C₁₈H₁₃Cl₂N₃OS in P1̄ / r²SCAN+rVV10 / Bader volume averaged over C sites: 9.6 Å³ / Bader volume averaged over H sites: 6.4 Å³ / Bader volume averaged over O sites: 13.0 Å³ / Bader volume averaged over N sites: 14.0 Å³ / Bader volume averaged over S sites: 24.6 Å³ / Bader volume averaged over Cl sites: 30.5 Å³
Li8CoO6 in P63cm / r²SCAN+U / Bader volume averaged over Li sites: 3.0 Å³ / Bader volume averaged over Co sites: 9.0 Å³ / Bader volume averaged over O sites: 17.7 Å³
IrLuRa₂O₆ in Fm3̄m / DFT (r2SCAN) / Bader volume averaged over Ra sites: 24.3 Å³ / Bader volume averaged over Lu sites: 11.4 Å³ / Bader volume averaged over Ir sites: 11.2 Å³ / Bader volume averaged over O sites: 12.6 Å³
Tl2GeS3 in P-1 / r²SCAN+rVV10 / Bader volume averaged over Tl sites: 30.0 Å³ / Bader volume averaged over Ge sites: 12.6 Å³ / Bader volume averaged over S sites: 28.6 Å³